Computed values

| compound | symmetry | method | Re(ε) at 633 nm | ε″(633 nm) |
|---|---|---|---|---|
| SrScPt2Al | I-4m2 | r2SCAN | -0.46 | 12 |
| Co3Mn | #59 | r2SCAN | -5.1 | 25 |
| Fe2WV3 | #123 | r2SCAN | 2.3 | 27 |
| ScPd3Au3 | R-3 | r2SCAN | -1.5 | 22 |
| Sr3Ag2Sn3 | Cmcm | r2SCAN | 4.1 | 17 |
| InRh5Ca2As2 | #127 | r2SCAN | -0.49 | 19 |
| SnGa2Ir | #63 | r2SCAN | 2.1 | 26 |
| Sn4Au2Ba3 | #12 | r2SCAN | 2.3 | 13 |
| SnPd4Zr | #65 | r2SCAN | 7.3 | 17 |
| Ga3Ag2Mg | #26 | r2SCAN | -25 | 27 |
| GaSr | #62 | r2SCAN | -0.13 | 15 |
| Mg2NiPd | P4/mmm | r2SCAN | -6.8 | 11 |
| ZnPt3Zr2 | #99 | r2SCAN | 14 | 15 |
| Mg2YLa2 | #65 | r2SCAN | -10 | 19 |
| Ga2Ni3Y | #65 | r2SCAN | -6.3 | 13 |
| Al3Pt7 | #12 | r2SCAN | 0.93 | 22 |